HISS+SOC run on ordered ZnSe₀.₅Te₀.₅ (space group #123) finished: theoretical VBM–CBM gap = 0.00 eV [lab value: ZnSe0.5Te0.5 (alloy, F-43m): band gap 2.3 eV]
DFT-HSE06 run on Ti₄InC₂P (space group #187) finished: theoretical VBM–CBM gap = 0.00 eV
DFT-HSE06 run on h-boron nitride (space group #194), under biaxial strain of -1.2% in the (0001) plane finished: theoretical VBM–CBM gap = 5.57 eV [lab value: unstrained BN (hexagonal, P63/mmc): band gap 6.5 eV (approximate)]
evGW0@r2SCAN run on Na₄HgP₂ (space group #166) finished: theoretical VBM–CBM gap = 1.80 eV
DFT-HSE06 run on AgSn (space group #141) finished: theoretical VBM–CBM gap = 0.00 eV
rev-vdW-DF2 run on AlBN₂ (space group #6), P = 5 GPa finished: theoretical VBM–CBM gap = 1.67 eV
HISS run on Bi2Sb2STe5 (space group R3m) finished: theoretical VBM–CBM gap = 0.79 eV
DFT-PBEsol run on Ba₂TiSnO₆ (space group #38) finished: theoretical VBM–CBM gap = 2.24 eV
ωB97X run on MgZn₂Se₃ (space group #186) finished: theoretical VBM–CBM gap = 7.06 eV
v2-sregTM run on Mo2RuRh3Si2 (space group I4mm), -0.8% uniaxial strain along [110] finished: theoretical VBM–CBM gap = 0.00 eV
DD-r2SCANH run on Fr₂Tl₂I₃Br (space group #6) finished: theoretical VBM–CBM gap = 4.58 eV
HSEsol run on Sn11C (space group P3m1) finished: theoretical VBM–CBM gap = 0.00 eV